Computed values

Formula; Case; Functional; net charge of the reacting O atom from Bader analysis of the transition state [e]; net charge of the reacting Hf atom from Bader analysis of the transition state [e]; net charge of the reacting I atom from Bader analysis of the transition state [e]; net charge of the reacting N atom from Bader analysis of the transition state [e]
α-cristobalite SiO₂(101) with single silanols (one OH per surface Si) at 4.9 per nm²; "reaction O-HfI3* + NH3 → O-HfI2(NH2)* + HI (co-reactant's ligand exchange; following O-H* + HfI4 → O-HfI3* + HI; the grafted Hf is bonded to one O and one OH of the surface), A = 1.63 nm² per surface cell"; r²SCAN+rVV10; -1.48; 2.44; -0.21; -1.31